Computed values

Within PET-OMat-S (machine-learned potential), MgZn2SeTe2 in Imm2 is found to have a mean atomic volume of 29 Å3/atom.
La2CuSi in Pmmm was studied in HSE06, where its Debye temperature from elastic wave velocities equals 222.5 K.
Within PBEsol, orthorhombic B<sub>5</sub>N<sub>3</sub>AsP in #38 is found to have a compression modulus of 154 GPa.
Within r2SCAN, tetragonal lanthanum yttrium vanadium oxide LaYV<sub>2</sub>O<sub>8</sub> in #119 (external pressure of 3 GPa) is found to have a change in cell volume of -2.265 %.
Within SevenNet-0+D3(BJ) (machine-learned potential), ScSbTi4O11 in Cm is found to have a mean atomic volume of 12 Å3/atom.
Within PBEsol, monoclinic CsAuTe<sub>2</sub>Se in #15 (remark: doubtful) is found to have a one-third of the trace of the high-frequency dielectric tensor of 13.46 and a directionally averaged long-wavelength refractive index of 3.669.
Au3Ag2 in C2/m (+2.4% biaxial strain in the (001) plane, other dimensions held) was studied in MGGAC, where its electronic density of states near the Fermi level (within about 0.2 eV) equals 0.254 states/eV per atom.
SrRuNi in Imma was studied in SevenNet-0 (machine-learned potential), where its min. optical phonon freq. at Γ (imag. as negative) equals -50.68 cm-1.
rhombohedral magnesium cadmium sulfide Mg<sub>3</sub>Cd<sub>5</sub>S<sub>8</sub> in #160 was studied in PBEsol (remark: without LO-TO splitting), where its highest optical phonon frequency at Γ equals 383 cm-1.
Within AM05, rhombohedral Lu<sub>2</sub>NS in #160 (at the lattice parameters of Sc<sub>2</sub>NS) is found to have an electronic density of states near the Fermi level (within about 0.2 eV) of 0.346 states/eV per atom and an average Fermi velocity of 4.663 10⁵ m/s.
Within r2SCAN+D3(BJ), trigonal WTiSe<sub>3</sub>Te in #156 (-4.5% isotropic strain within the (0001) plane) is found to have a min. optical phonon freq. at Γ (imag. as negative) of 15.35 cm-1.
Within PET-MAD-S 1.6 (machine-learned potential), Ba4TeO3 in Pm-3m is found to have a Debye temperature from elastic wave velocities of 270.9 K.
Within PBEsol, HfZrRuZn in I4/mmm is found to have a polycrystalline shear modulus in the Voigt-Reuss-Hill approximation of 63.69 GPa, a Young's modulus (Voigt–Reuss–Hill average) of 168.0 GPa, an elastic stiffness coefficient c<sub>11</sub> of 260.4 GPa, an elastic stiffness coefficient c<sub>12</sub> of 105.0 GPa, an elastic stiffness coefficient c<sub>13</sub> of 121.0 GPa and an elastic stiffness coefficient c<sub>33</sub> of 188.0 GPa.
Within HSE06, rhombohedral potassium lithium antimonide KLi<sub>2</sub>Sb in #160 is found to have a calculated energy gap of 1.0 eV.
orthorhombic Ta<sub>2</sub>Al<sub>3</sub>Pb intermetallic in #69 was studied in r2SCAN, where its electronic density of states near the Fermi level (within about 0.2 eV) equals 0.314 states/eV per atom.
Within AM05, Cs2MgH4 in I4/mmm (-0.8% uniaxial strain along [100]) is found to have a min. optical phonon freq. at Γ (imag. as negative) of 61.10 cm-1.